According to ωB97M-V/SMD//B3LYP-D4, the aqueous cleavage of the Si-O bond of Si(CF3)(OH)2-OSiH3 (a cluster model of a low-k film or a silane's monolayer) by HF with H3O⁺ (3 further explicit waters, etchant at 1 mol/L, its parts already together, associative path) (remark: this method missed its lab check; in ωB97M-V/SMD it lies below a neighboring minimum, so is no barrier from that side) has a Gibbs energy of the second transition state relative to the separated reactants (H transfer, 25 °C) of 22.7 kJ/mol. According to ωB97M-V/SMD//B3LYP-D4, the aqueous cleavage of the Si-O bond of Si(CH2Cl)(CH3)2-OSiH3 (a cluster model of a silylated oxide or low-k film) by water (3 further explicit waters, in pure water, associative path) (remark: this method missed its lab check; in ωB97M-V/SMD it lies below a neighboring minimum, so is no barrier from that side) has a Gibbs energy of the second transition state relative to the separated reactants (H transfer, 25 °C) of 122.5 kJ/mol. At the PBE0-D3(BJ)/SMD//B3LYP-D4 level, the aqueous oxidation of the Ge-Ge bond of GeH(GeH3)(OH)-GeH3 (a cluster model of germanium) by H2SO5 (3 further explicit waters, etchant at 1 mol/L, its parts already together, multistep oxidation) (remark: this method missed its lab check; in ωB97M-V/SMD it lies below a neighboring minimum, so is no barrier from that side) shows a Gibbs energy of the second transition state relative to the separated reactants (H transfer, 25 °C) of 16.4 kJ/mol. At the r²SCAN-D4/SMD//B3LYP-D4 level, the aqueous cleavage of the Ge-Si bond of Ge(OH)2-Si on an edge of a ten-atom cage cut from silicon and capped with H, as on a (100) face, with Si elsewhere (a cluster model of SiGe) by OH⁻ (3 further explicit waters, etchant at 1 mol/L, associative path) (remark: this method missed its lab check; no saddle was found, so a constrained structure stands in for it) shows a Gibbs energy of the second transition state relative to the separated reactants (Ge-Si breaks, 25 °C) of 51.0 kJ/mol. At the LC-ωPBE-D3(BJ)/SMD//B3LYP-D4 level, the aqueous cleavage of the Si-N bond of Si(NH2)2(OH)-NHSiH3 (a cluster model of silicon nitride) by H3PO4 (no further explicit waters, etchant at 1 mol/L, associative path) (remark: this method missed its lab check; the vibrations don't confirm a saddle) shows a Gibbs energy of the second transition state relative to the separated reactants (H transfer, 25 °C) of -44.6 kJ/mol. At the ωB97M-V/SMD//B3LYP-D4 level, the aqueous cleavage of the Zr-O bond of Zr(OH)3-OZr(OH)3 (a cluster model of ZrO2) by H2PO4⁻ (3 further explicit waters, etchant at 1 mol/L, a path on which the metal first binds the new group) (remark: this method missed its lab check; in ωB97M-V/SMD it lies below a neighboring minimum, so is no barrier from that side; includes the metal's uptake of water; the metal may hold too few waters; forms with a further bridge, which can be much lower, were left out) shows a Gibbs energy of the second transition state relative to the separated reactants (H transfer, 25 °C) of -94.8 kJ/mol. According to r²SCAN-D4/SMD//B3LYP-D4, the cleavage of the Si-H bond of SiH(GeH3)2-H (a cluster model of SiGe) by OH⁻ with N(CH3)4⁺ in aqueous solution (3 more waters included explicitly, 1 mol dm⁻³ etchant with its components already associated, proceeds associatively) (remark: this method missed its lab check; no saddle was found, so a constrained structure stands in for it) has a Gibbs energy of the second transition state relative to the separated reactants (Si-H breaks, 25 °C) of 65.3 kJ/mol. At the ωB97M-V/SMD//B3LYP-D4 level, Si-C oxidation in Si(OH)2F-CH3 (carbon-doped oxide low-k cluster model) by H2O2 with F⁻, aqueous (3 additional explicit water molecules, 1 M preassociated etchant, stepwise oxidation) (remark: this method missed its lab check; probably too high, as this functional overestimates saddles with a long O-O bond) shows a Gibbs energy of the second transition state relative to the separated reactants (C-O forms, Si-C breaks, O-O breaks and H transfer, 25 °C) of 143.2 kJ/mol. At the ωB97M-V/C-PCM//B3LYP-D4 level, cleavage of the Si–C bond in Si(CH3)(OH)2-CH3, a molecular model of low-k organosilicate glass, by aqueous HF (microsolvated by 3 additional H2O, c(etchant) = 1 mol/L, dissociative path) (remark: this method missed its lab check; no saddle was found, so a constrained structure stands in for it) shows a Gibbs energy of the second transition state relative to the separated reactants (Si-F forms and 2 H transfers, 25 °C) of 117.4 kJ/mol. According to LC-ωPBE-D3(BJ)/SMD//B3LYP-D4, the aqueous cleavage of the Si-O bond of SiF3-OSn(OH)3 (a cluster model of a silicate of Sn) by water (3 further explicit waters, in pure water, associative path) (remark: this method missed its lab check; in ωB97M-V/SMD it lies below a neighboring minimum, so is no barrier from that side; includes the metal's uptake of water; the metal may hold too few waters; forms with a further bridge, which can be much lower, were left out) has a Gibbs energy of the second transition state relative to the separated reactants (H transfer, 25 °C) of -27.0 kJ/mol. According to LC-ωPBE-D3(BJ)/SMD//B3LYP-D4, the reaction of F⁻ with the Si(SiH3)3–Cl cluster model of halogen-etched Si that breaks the Si–Cl bond in water (6 extra explicit H2O, [etchant] = 1 M, associative pathway) (remark: this method missed its lab check; no saddle was found, so a constrained structure stands in for it) has a Gibbs energy of the second transition state relative to the separated reactants (Si-Cl breaks, 25 °C) of -16.0 kJ/mol. According to LC-ωPBE-D3(BJ)/SMD//B3LYP-D4, the aqueous cleavage of the Si-Si bond of SiH(SiH3)2-SiH3 (a cluster model of silicon) by HF2⁻ (6 further explicit waters, etchant at 1 mol/L, associative path) (remark: this method missed its lab check; no saddle was found, so a constrained structure stands in for it) has a Gibbs energy of the second transition state relative to the separated reactants (Si-Si breaks, 25 °C) of 144.3 kJ/mol. At the PBE0-D3(BJ)/SMD//B3LYP-D4 level, aqueous-phase Si–As bond cleavage of SiH2(OH)–AsH2 by the NH2O⁻ anion (cluster model of Si doped with As) (3 extra explicit H2O, [etchant] = 1 M, associative pathway) (remark: this method missed its lab check; in ωB97M-V/SMD it lies below a neighboring minimum, so is no barrier from that side) shows a Gibbs energy of the second transition state relative to the separated reactants (Si-As breaks, 25 °C) of -3.4 kJ/mol. According to r²SCAN-D4/SMD//B3LYP-D4, the aqueous cleavage of the Si-Ge bond of SiH-Ge at a corner of a ten-atom cage cut from silicon and capped with H, as on a (111) face, with Si elsewhere (a cluster model of SiGe) by HF2⁻ (3 extra explicit H2O, [etchant] = 1 M, associative pathway) (remark: this method missed its lab check; no saddle was found, so a constrained structure stands in for it) has a Gibbs energy of the second transition state relative to the separated reactants (Si-Ge breaks, 25 °C) of 94.4 kJ/mol. At the PBE0-D3(BJ)/SMD//B3LYP-D4 level, breaking of the Ge-H bond of GeH3-H by OH⁻ ions accompanied by N(CH3)4⁺ in aqueous solution (3 more waters included explicitly, 1 mol dm⁻³ etchant with its components already associated, proceeds associatively) (remark: this method missed its lab check; no saddle was found, so a constrained structure stands in for it) shows a Gibbs energy of the second transition state relative to the separated reactants (Ge-H breaks, 25 °C) of 114.2 kJ/mol. According to ωB97M-V/SMD//B3LYP-D4, aqueous-phase B–O bond breaking in the B(OH)F-OSi(OH)3 borosilicate-glass cluster model by two molecules of HF (3 more waters included explicitly, 1 mol dm⁻³ etchant with its components already associated, proceeds associatively) (remark: this method missed its lab check; no saddle was found, so a constrained structure stands in for it) has a Gibbs energy of the second transition state relative to the separated reactants (B-O breaks and 3 H transfers, 25 °C) of 31.3 kJ/mol.